Simulation summary

With PBEsol on r²SCAN+rVV10 geometries, we obtain for an unsupported 8-cation-layer slab model of the brookite TiO2 (010) surface (Miller indices referred to a 9.2 × 5.4 × 5.1 Å cell, clean surface) (remark: not checked against measurements; these methods wrongly put other TiO2 phases below rutile) a total energy minus that of the bulk rutile (P42/mnm) phase of 132.0 meV per cation and a total energy of the uncleaved crystal relative to that of bulk rutile (space group P42/mnm) of -41.9 meV per cation.